Simulation summary

According to PET-OMat-S (machine-learned potential), In3Al2AsSb4 (space group No. 160) (remark: without LO-TO splitting) has a highest phonon wavenumber at q = 0 (without LO–TO splitting) of 303 1/cm. At the MACE-MPA-0 (machine-learned potential) level, P substituting for C in rock-salt ZrC (space group Fm-3m) (1 in 16) shows a substitution energy of 0.0 eV.